When HCOOH adsorbed on Ru(0001) precovered with 2.9 tmm per nm² (1.02 nm² cell, tmm: trimethylenemethane) is calculated with optB88-vdW//rev-vdW-DF2 (remark: the same calculation in rev-vdW-DF2 missed its lab check on clean surfaces), the E_ads (negative if bound) is -0.49 eV and the change in E_ads with respect to the pristine surface (positive = less strongly bound) is 0.38 eV.